DFT results

[r²SCAN+rVV10] InAs (#160): formation enthalpy = -0.35 eV per atom [expt.: InAs (F-43m): formation enthalpy -57.8 kJ/mol]
[r²SCAN] Nb2CuZn3 (#194) (remark: the magnetic order is undecided): max. atomic moment = 0.08 Bohr magnetons, saturation magnetic polarisation Js = 0.03 T, abs((N_↑ − N_↓)/(N_↑ + N_↓)) at EF = 34 %, energy advantage of parallel spin alignment over the best alternative arrangement = 1 meV per magnetic atom